Computed values

| Crystal | Space group | Method | Result |
|---|---|---|---|
| CsBrCl | I4/mmm | r²SCAN+rVV10 | number of electrons in occupied 5p states per Cs atom 6.0; Cs 5p-band center vs. VBM (occupied states) -6.19 eV; number of electrons in occupied 4p states per Br atom 5.1; Br 4p-band center vs. VBM (occupied states) -1.79 eV; number of electrons in occupied 3p states per Cl atom 5.7; Cl 3p-band center vs. VBM (occupied states) -0.74 eV |
| Na2YbMoO4(PO4) | Ibca | r2SCAN | E above hull 14 meV per atom; E_coh 5.38 eV atom⁻¹; calculated density 4.30 g cm⁻³; formation enthalpy with spin-orbit coupling -2.622 eV atom⁻¹ |
| Zn7Ga intermetallic | I4/mmm | r2SCAN | V_zz at the Ga nucleus 0.77 ×10²¹ V/m²; asymmetry parameter of the electric field gradient at Ga 0.00; magnitude of e²qQ/h at the Ga site 3.18 MHz; highest NQR transition frequency for Ga 1.59 MHz |
| NbFeCoIr intermetallic | Pmmm | r2SCAN | magnetization 0.60 T; spin polarization at the Fermi level -75 % |
| beta-BeO | - | r2SCAN | ab-plane hole mass 1.4 m0; hole effective mass along [001] 3.0 m0 |
| SbOCl | P21/c | r2SCAN | bandgap (r2SCAN, SOC not included) 3.59 eV |
| AgGeSbO5 | C2/c | r2SCAN | cell volume per atom 12.7 Å³/atom |
| calcium nickel phosphide (Ca2Ni12P7) | P-6 | r2SCAN | N(E_F) 0.70 per eV per atom |